Pd₂Ni, slab model of the (001) surface, ~12 Å slab cut parallel to {110} of the cubic parent structure, with Rh occupying the outermost Pd sites / r2SCAN / net magnetization: 0.8 μB/atom
Al6AsSb5 in C2, Sn substituting for Sb (site 2 of 3), 1 in 20 / optB88-vdW / calculated largest energy gap near the Fermi level: 0.974 eV / calculated energy gap between occupied and unoccupied states: 0.000 eV